Calculated properties

Formula & Space group & Method & Result \\
\hline
Sr3Rh4Cu2 & C2/m & r2SCAN & plasma frequency 2.46 eV; rms Fermi velocity 3.08 ×10⁵ m/s; resistivity times mean free path 28.5 ×10⁻¹⁶ Ω m²; lowest plasma frequency 1.03 eV; highest plasma frequency 3.54 eV; resistivity times mean free path along best axis 14.6 ×10⁻¹⁶ Ω m² \\
Ba2Mg4AgIn3 & P-4m2 & r2SCAN & resistivity times mean free path along worst axis 41.9 ×10⁻¹⁶ Ω m² \\
SrBi2O4 & C2/m & r2SCAN + SOC & valence spin splitting 0.00 meV; valence spin splitting coefficient α 0.00 eV Å; conduction spin splitting 0.00 meV; conduction spin splitting coefficient α 0.00 eV Å \\
NiRhSn2 & Pnnm & r2SCAN & field gradient Vzz (Sn) 11.1 ×10²¹ V/m²; field gradient's asymmetry (Sn) 0.37 \\
SrPd3P & Cm & r2SCAN & reflectance (450 nm) 47 %; reflectance (550 nm) 46 %; reflectance (633 nm) 47 %; reflectance (650 nm) 47 % \\
Cs3LiSc2Cl9 & P-3m1 & r2SCAN+rVV10 & formation energy -2.42 eV per atom \\
La8CO4N3 & R-3m & r2SCAN & mean Bader basin volume (La) 20.5 Å³; mean Bader basin volume (C) 18.6 Å³; mean Bader basin volume (O) 14.5 Å³; mean Bader basin volume (N) 16.3 Å³ \\
Na3MoO3F3 & R3 & r2SCAN shifted to the HSE06 gap & refractive index at long wavelengths 1.69; electronic permittivity 2.84; refractive index at 589 nm 1.72; birefringence at long wavelengths 0.182; birefringence at 589 nm 0.203; Abbe number 31 \\
LaYSi & I4/mmm & r2SCAN & magnetisation 0.13 T; spin polarisation at Fermi level 42 % \\
Fe15Ni & Pm-3m & r2SCAN & states at the Fermi level per eV per atom of its element (Fe 3d) 0.55; states at the Fermi level per eV per atom of its element (Ni 3d) 0.21 \\
Ba2PtSb3 & Fmmm & r2SCAN+rVV10 & resistivity times mean free path along worst axis 122 ×10⁻¹⁶ Ω m² \\
HfGeS & I4/mmm & r2SCAN & interband ε2 (0.5 eV) 7.1; interband ε2 (0.75 eV) 4.7; interband ε2 (1 eV) 4.8; interband ε2 (1.25 eV) 5.9; interband ε2 (1.5 eV) 6.6; interband ε2 (2 eV) 7.9 \\